Simulation summary

V4GaGe (P4/mmm, tetragonal)
functional: SCAN+rVV10
DOS within ~0.2 eV of E_F: 0.695 states/eV per atom

Zr3TaN (Pm-3m)
functional: r²SCAN
DOS within ~0.2 eV of E_F: 0.584 states/eV per atom
shear modulus (VRH average): 87.27 GPa
Young's modulus (Voigt–Reuss–Hill average): 222.0 GPa
elastic tensor component C11: 252.1 GPa
elastic tensor component C12: 117.2 GPa
elastic tensor component C44: 103.7 GPa

TaMo2Si2C5 (P3m1, trigonal)
functional: LDA
DOS within ~0.2 eV of E_F: 0.416 states/eV per atom

MgPt2Ga (I4/mmm, tetragonal)
functional: LDA (VWN)
DOS within ~0.2 eV of E_F: 0.214 states/eV per atom
Fermi velocity averaged over the Fermi surface: 10.69 10⁵ m/s

IrAgCu3 (Cm, monoclinic), +1.2% biaxial strain in the (001) plane
functional: HSE12s
DOS within ~0.2 eV of E_F: 0.416 states/eV per atom
E_strain: 3.991 meV per atom
average of the two in-plane principal stresses (tension taken as positive): 3.617 GPa

Ba2GaAl (R3m, rhombohedral), +3% biaxial strain in the (0001) plane
functional: LDA
DOS within ~0.2 eV of E_F: 0.775 states/eV per atom
E_strain: 14.12 meV per atom
average of the two in-plane principal stresses (tension taken as positive): 1.856 GPa

ZrIr5P (P4/mmm, tetragonal)
functional: r2SCAN+SOC
DOS within ~0.2 eV of E_F: 0.473 states/eV per atom

V2WMo (Fm-3m, cubic), at 1.5 GPa
functional: HSE06
DOS within ~0.2 eV of E_F: 0.633 states/eV per atom
Fermi velocity averaged over the Fermi surface: 7.062 10⁵ m/s

CaTiPt2Ga (I-4m2, tetragonal)
functional: GGA-PBEsol
DOS within ~0.2 eV of E_F: 0.885 states/eV per atom

Rh2CdSn3 (Fmmm, orthorhombic)
functional: mBEEF
DOS within ~0.2 eV of E_F: 0.541 states/eV per atom

Cu5In (P-62m, hexagonal)
functional: AM05
DOS within ~0.2 eV of E_F: 0.298 states/eV per atom

CoAgSn4 (P4/mmm, tetragonal), on the lattice of CoCuSn4
functional: LDA
DOS within ~0.2 eV of E_F: 0.400 states/eV per atom

CaRh3InGe (P-6m2)
functional: MS-PBEl
remark: doubtful
DOS within ~0.2 eV of E_F: 0.650 states/eV per atom

Zr6InAl (Pm-3, cubic)
functional: rev-vdW-DF2
DOS within ~0.2 eV of E_F: 1.193 states/eV per atom

MgY3C (Pm-3m, cubic), on the lattice of MgY3O
functional: SCAN
DOS within ~0.2 eV of E_F: 1.244 states/eV per atom

TaNi5Al4 (P4/mmm)
functional: MS0
DOS within ~0.2 eV of E_F: 0.531 states/eV per atom